Simulation summary

compound  case  method  remark  contribution of the assigned motion to the band [%]
α-cristobalite SiO₂(101) surface with 4.9 single silanol groups per nm²  band of the skeletal bend at Mo bonded to three N and O (mixed with the Mo-N stretch of N bonded to C and Mo; skeletal bend at C bonded to three C and N; the higher in wavenumber of 2 such; one mode per cell) at the reacting site after the step O-H* + Mo(NtBu)2(NMe2)2 → O-Mo(NtBu)2(NMe2)* + HNMe2, 1.6 nm² cell  r2SCAN+rVV10  the product may have lower forms  25